[DFT (LDA)] InSb₃Te₆ (R3m), iodine dopant on a tellurium site (I_Te) (site 2 of 6), substitution level 1/24 (remark: doubtful: it includes the strain energy of another functional's geometry): substitutional energy = -0.46 eV
[PBEsol+D3(BJ)-ATM] alpha-trimagnesium diantimonide, lithium dopant on a magnesium site (Li_Mg) (7-fold site), substitution level 1/27: substitutional energy = 0.02 eV
[DFT-PBEsol] cadmium aluminum sulfide (CdAl₂S₄) (I4₁/amd), bismuth dopant on a cadmium site (Bi_Cd), substitution level 1/4 (remark: doubtful): substitutional energy = 2.79 eV
[DFT-PBE] LiPd₇ (Fm-3m), gallium dopant on a lithium site (Ga_Li), substitution level 1/4 (remark: doubtful: it includes the strain energy of another functional's geometry): substitutional energy = -0.46 eV
[DFT-PBE] CuAu-I ordered InGaAs2 (P-4m2), Se substituting for As, 1 in 16: substitutional energy = -0.01 eV
[MACE-MPA-0+D3(BJ) (machine-learned potential)] spinel magnesium gallium oxide, bismuth dopant on a magnesium site (Bi_Mg), substitution level 1/4: substitutional energy = 5.21 eV
[rev-vdW-DF2] As₅Nb₆P (C2), germanium dopant on an arsenic site (Ge_As) (site 1 of 3), substitution level 1/15 (remark: doubtful: it includes the strain energy of another functional's geometry): substitutional energy = 0.89 eV
[MACE-MPA-0 (machine-learned potential)] AlGa₃In₂Sb₆ (P3m1), germanium dopant on an antimony site (Ge_Sb) (site 6 of 6), substitution level 1/18: substitutional energy = 0.66 eV
[DFT-r2SCAN] ordered W₀.₅Mo₀.₅S₂ (R3m), indium dopant on a molybdenum site (In_Mo), substitution level 1/4 (remark: doubtful: it includes the strain energy of another functional's geometry): substitutional energy = 5.50 eV
[DFT-r2SCAN] ordered PdNiSi₀.₅Ge₁.₅ (Pm), aluminum dopant on a silicon site (Al_Si), substitution level 1/4: substitutional energy = -0.46 eV
[PET-OMat-S+D3(BJ) (machine-learned potential)] MgS₃Te₃Zn₅ (Pm), gallium dopant on a zinc site (Ga_Zn) (site 2 of 5), substitution level 1/10: substitutional energy = 0.83 eV
[DFT-PBEsol] B2 AlSc (Pm-3m), nickel dopant on a scandium site (Ni_Sc), substitution level 1/16: substitutional energy = 0.47 eV
[r2SCAN+rVV10] 3R-silver indium oxide, germanium dopant on an indium site (Ge_In), substitution level 1/7: substitutional energy = 0.58 eV
[DFT-PBEsol] AlMg₆Sn (P-6m2), cadmium dopant on a magnesium site (Cd_Mg) (site 2 of 2), substitution level 1/18 (remark: doubtful: it includes the strain energy of another functional's geometry): substitutional energy = 0.04 eV
[DFT-r2SCAN] Ge3Si13 (P1), P substituting for Si (site 4 of 13), 1 in 26: substitutional energy = 0.29 eV
[PET-OMat-S+D3(BJ) (machine-learned potential)] layered hexagonal aluminium nitride (P6₃/mmc), indium dopant on an aluminum site (In_Al), substitution level 1/16: substitutional energy = 4.35 eV